Q: What does harmonic transition-state theory on optB88-vdW//rev-vdW-DF2 give for Al(CH3)ClF* → Al(CH3)F* + Cl* on Al/Ru-terminated RuAl(110) (remark: the same calculation in rev-vdW-DF2 missed its lab check on barriers)?
A: The log10 kf(200 °C) in s⁻¹ is 11.3, the log10 kf(300 °C) in s⁻¹ is 11.6, the log10 kf(400 °C) in s⁻¹ is 11.7, the lg(k_rev/s⁻¹) at 300 °C, site-normalised, unit coverages is 12.7 and the log10 of the reactive sticking coefficient at 300 °C is 0.0.

Q: What does binary-encounter-Bethe (BEB) theory on Hartree-Fock orbitals with an ωB97M-V threshold give for gaseous SeMe2 (name: dimethylselenium) (remark: this method missed its lab check)?
A: The maximum total ionisation cross section by electron impact is 10.4 Å².

Q: What does PBEsol on HSE06 geometries give for As on Ga's site next to Te on As's site in zinc-blende GaAs in F-43m (charge 0, spin 1/2, about C3v symmetry, nucleus: Ga with 4 As at 2.45 to 2.46 Å, 3.18 Å from the atom with the most spin, mean of 3 alike)?
A: The Voronoi spin population of the atom is 0.012 electrons.

Task: estimate the rev-vdW-DF2 result for the reaction Ni(EtCp)2(g) → Ni(s) + 19/2 C(s) + 9/2 CH4(g) (remark: this method missed its lab check, putting depositions too far uphill).
Answer: electronic contribution to the reaction energy -5.77 eV, free energy of reaction, ΔGr, at 200 °C and a partial pressure of 1 bar for each gas -7.82 eV, free energy of reaction, ΔGr, at 300 °C and a partial pressure of 1 bar for each gas -8.19 eV and free energy of reaction, ΔGr, at 400 °C and a partial pressure of 1 bar for each gas -8.54 eV

Task: estimate the PBEsol result for the band of the bend of OH bonded to two Hf (the higher in wavenumber of 2 such; one mode per cell) at the reacting site after the step O-H* + SiMe3(NMe2) → O-SiMe3* + HNMe2 on amorphous HfO2 with 6.7 OH per nm² (1.2 nm² cell) (remark: not checked against measurements; one small patch, and a learned potential made the glass; the product may have lower forms; rough, from few k-points).
Answer: per-cell infrared absorption intensity summed over x and y in the surface plane 170 km/mol

Q: What does PBE0-D3(BJ)//ωB97X-D3(BJ) give for the post-reaction complex for the gas-phase silyl transfer Ga(CH3)3 + Si2Cl6 → Ga(SiCl3)(CH3)2 + SiCl3CH3 (spin multiplicity 1) (remark: not checked against measurements)?
A: The enthalpy at 298 K with respect to the infinitely separated reactants is -89.3 kJ mol⁻¹.

Q: What does r2SCAN+rVV10 give for Pca2_1 HfO2:(Al,Si) with 12.5% Al and 6.25% Si on the cation sublattice and 3.12% charge-compensating V_O on the O sublattice (0 GPa, one Hf26Al4Si2O62 quasirandom supercell, lowest of the unconstrained ferroelectric switching paths found, 32 formula units) (remark: the saddle is unconfirmed)?
A: The V‡ per cation site is 32.92 Å3 and the calculated energy gap (at the transition state) is 4.1 eV.

Task: estimate the RPBE result for ZrC in Fm-3m (in tension along [111], other stresses relaxed) (remark: past the first instability in r2SCAN).
Answer: tensile stress (true) at 32.5% extension 71.2 GPa, tensile stress (true) at 35% extension 71.7 GPa, tensile stress (true) at 37.5% extension 71.3 GPa and tensile stress (true) at 40% extension 69.5 GPa

Q: What does ωB97M-V//ωB97X-D3(BJ) give for the gas-phase dissociative electron attachment e⁻ + LaCp2Br → LaCp2 + Br⁻ (remark: not checked against measurements)?
A: The reaction threshold energy from thermochemistry at 0 K is 1.60 eV.

Task: estimate the HSE06 on r2SCAN geometries result for an In atom (neighbours O at 2.07, 2.11, 2.22, 2.22, 2.26 and 2.30 Å; nearest metal Ga at 3.06 Å; 2.69 Å from the defect) at interstitial H (charge +1; as a hydroxyl; nearest metals In at 2.4 Å, In at 2.6 Å, In at 2.7 Å, Ga at 2.8 Å and Ga at 2.8 Å) in amorphous multicomponent oxide with In, Ga and Zn cations in a mole ratio of 4:1:1 (remark: such values missed their lab check, which had only other elements; a learned potential made the glass; includes a lasting rearrangement of the glass).
Answer: ¹¹⁵In quadrupolar coupling constant C_Q 147 MHz and quadrupolar asymmetry parameter ηQ 0.83

Task: estimate the r2SCAN result for vacancy-mediated platinum diffusion in rhodium silicide in No. 62 (at a Si lattice site with a paired Si vacancy, cell axes ordered b < a < c, rich limits bounded by the pure elements or by spontaneously forming vacancies, no competing compounds included) (remark: this method missed its lab check; an upper bound; diffusion in real samples may be far faster).
Answer: diffusion activation energy at the equilibrium vacancy concentration under Rh-rich conditions 1.53 eV and diffusion activation energy at the equilibrium vacancy concentration under Si-rich conditions 3.22 eV

Task: estimate the r2SCAN+rVV10//rev-vdW-DF2 result for adsorbed CHCOH on Ir(100) (remark: the same calculation in rev-vdW-DF2 missed its lab check).
Answer: ΔE_ads (negative for stable adsorption) -4.76 eV and formation energy referenced to gas-phase CH4, H2O and H2 1.23 eV

Task: estimate the HSE06 result for O vacancy with added H near the amorphous SiO2/amorphous InGaZnO4 interface (model 2) (a-InGaZnO4 side of interface 1, d = 6.6 Å) (remark: one site in one model; the defect moves or rebonds away from this site; a lower structure may be missing; the passivant doesn't stay bonded at the defect; its depth differs with its charge; not checked against measurements).
Answer: H binding energy at fixed charge state q = +2 (free-atom reference, positive = bound) 0.06 eV

Task: estimate the HISS result for a Si dangling bond (backed by two Si and one Ge, a centre of the Pb family) with added SH near the interface of SiO2 on fully strained Si0.75Ge0.25(001) (a∥ = a_Si) (distance from interface 1 into the Si0.75Ge0.25: 0.9 Å) (remark: one site in one model; the site was built around H, so may be tight; a lower structure may be missing; its depth differs with its charge; not checked against measurements).
Answer: passivation reaction energy (negative if exothermic) exchanging atoms with orthorhombic S8 and H2 molecules (Fermi level at mid-gap of Si0.75Ge0.25) -1.70 eV and reaction energy for defect + H2S → passivated defect + 1/2 H2 (negative if exothermic), Fermi level at midgap of Si0.75Ge0.25 -1.20 eV

Q: What does HISS give for an O dangling bond (backed by one Si) with Cl in place of the O near the interface of amorphous SiO2 on monolayer MoS2 (a-SiO2 side of interface 1, d = 0.5 Å) (remark: one site in one model; not checked against measurements)?
A: The passivation reaction energy (negative if exothermic) exchanging atoms with Cl2 molecules and O2 molecules (Fermi level at mid-gap of monolayer MoS2) is -0.73 eV.

Task: estimate the rev-vdW-DF2 on r2SCAN+rVV10 geometries result for the reaction W-O + H2S → W-SH + H-O of one molecule with one W-O bond in WO3 in non-crystalline form (minimum encountered when sampling such bonds) (remark: the same calculation in r2SCAN+rVV10 missed its lab check on reaction energies; a learned potential made the glass; its cells are open ones, with large voids; the search is unsure in glasses with a metal; the attacked bond doesn't fully break).
Answer: net reaction energy E_rxn (reference: molecule in vacuum and empty glass matrix, negative values favorable) -0.93 eV

Task: estimate the rev-vdW-DF2 result for HCOOH adsorbed on Mo(110) already carrying 7.1 CO adsorbates per square nanometre (slab cell with a surface area of 1.12 nm²).
Answer: net charge of the adsorbed species by Bader analysis -0.81 e, Δφ on adsorption -0.48 eV and harmonic ν_max of the adsorbate 3180 cm-1

Task: estimate the PBEsol on HSE06 geometries result for a substitutional zinc impurity at the germanium site in argutite (germanium dioxide) (charge 0, spin 1, about Cs symmetry, nucleus: Zn with 6 O at 1.94 to 2.09 Å, part of the defect, 2.09 Å from the atom with the most spin) (remark: another electronic state than HSE06's).
Answer: zinc-67 nuclear quadrupole coupling constant (NQCC) 10.4 MHz and Voronoi spin population of the atom 0.156 electrons

Q: What does HSE06 on r2SCAN geometries give for P-4m2 GaAlAs2 doped with 1.4×10²¹ cm⁻³ C (12.5% of the Al sites) (ordered alloy, neutral dopants in a periodic supercell, undoped r2SCAN lattice parameters, without SOC) (remark: not checked against measurements)?
A: The calculated band gap of the pristine host is 1.824 eV and the calculated Eg(doped) − Eg(undoped), taken between host-like band edges is -0.113 eV.

Q: What does r2SCAN give for substitutional Zn on an Hf site near the amorphous HfO2/amorphous InGaZnO4 interface (z = 0.5 Å into a-HfO2 (z = 0 at interface 2), bonding neighbors: 8 O) (remark: one site in one model; a metastable level in HSE06; the glass itself may hold the carrier; the same calculation in HSE06 missed its lab check)?
A: The ε(-1/-2) − E_VBM, a-InGaZnO4 is 1.00 eV.

Q: What does r2SCAN+rVV10 give for one Xe atom on free-standing monolayer h-BN with a 13-atom hole (the three rings about one B) whose 9 rim atoms each carry one H (remark: r2SCAN+rVV10 missed its lab check on the few such cases measured; only a gas that has settled in a well meets a barrier)?
A: The ΔE (free gas → permeation TS) is -0.134 eV.

Task: estimate the r2SCAN result for an O atom (bonded to 3 Ga at 1.87 to 1.90 Å) in amorphous ternary oxide containing indium and gallium in a mole ratio of 1 to 5 (defect-free quenched configuration #7) (remark: such values missed their lab check; a learned potential made the glass).
Answer: ¹⁷O quadrupolar coupling constant C_Q 6.58 MHz and quadrupolar asymmetry parameter ηQ 0.06

Q: What does r2SCAN+rVV10 give for CoCp2 adsorbed on bare β-Si3N4(0001) (coverage 0.67 × 10¹⁴ cm⁻², molecular state) (remark: partly dissociated, with a bond stretched by over 18%; the surface is metastable, as it has a lower form)?
A: The net charge of the adsorbed species by Bader partitioning is -0.23 e, the adsorption-induced vacuum level shift is -1.48 eV and the size of the Hirshfeld-partitioned spin moment on the adsorbed species is 0.77 Bohr magnetons.

Q: What does r2SCAN+rVV10 give for the etch step F2(g) → F (on 1 O and 2 Ti) + F (on 1 Ti), with the surface's Ti-O parted (F2 breaking its F-F bond) on bare TiO2 anatase (001) (1.28 nm² slab cell) (remark: the surface is metastable, as it has a lower form)?
A: The zero-point energy correction to the reaction energy, from separated reactants to product is 0.05 eV.